Formula; Symmetry; Theory; Result
GaN: GaN with 2 N and 2 H added, in charge state +2, structure 43a6ac; -; PBEsol; energy change from the start -3.65 eV
YBiO2Br2; P2_1/m; DFT (PBEsol); magnetization M 0.00 μB per atom